Q: What does r²SCAN+U give for Y2CuPdO6 [P21/c, monoclinic]?
A: The mean Bader charge (Y) is 2.26 e, the mean Bader charge (Cu) is 1.24 e, the mean Bader charge (Pd) is 1.41 e and the mean Bader charge (O) is -1.19 e.

Q: What does r2SCAN give for VPtAl2 [P4/mmm, tetragonal]?
A: The shear modulus is 80.1 GPa, the Young's modulus is 206 GPa, the Poisson ratio is 0.29, the density is 8.61 g/cm³, the hydrostatic bulk modulus is 158 GPa and the universal anisotropy index is 1.9.

Task: estimate the r2SCAN result for Ca2Ni2Rh3B4 [Fmmm, orthorhombic].
Answer: formation energy -0.6 eV/atom

Q: What does r2SCAN give for AgMg2NpO6 [R3, rhombohedral]?
A: The formation energy is -2.4 eV/atom.